LaZrNO$_2$ (Pmma), lattice parameters set to LaTiNO$_2$ values / LAK (remark: doubtful) / hole mass (harmonic mean over directions) 0.611 m_e
Ni2In-type SrF$_2$, at 6 GPa / B3LYP / calculated smallest direct gap 8.937 eV / median energy of the optical transitions 16.55 eV